{"compound": "hydroxyl-terminated α-Al2O3(0001) (15.3 μ-OH/nm²)", "system": "band of the bend of OH bonded to two Al (the 2nd highest in wavenumber of 4 such; 2 modes per cell) at the reacting site after the step O-H* + Si(nPr)Cl3 → O-Si(nPr)Cl2* + HCl, 1.4 nm² surface cell", "method": "DFT-PBEsol", "remark": "not checked against measurements; the product may have lower forms; less sure, as it couples to atoms that were held", "IR band intensity per simulation cell (electric field along the surface normal) [km/mol]": 36}
{"compound": "rock salt AlN with Ca on 4.17% of the cation sites and Ge on 4.17% of the cation sites", "system": "stress-free, one quasi-random Al44Ca2Ge2N48 cell", "method": "r2SCAN+rVV10", "unit-cell volume per cation site [Å^3]": 16.98}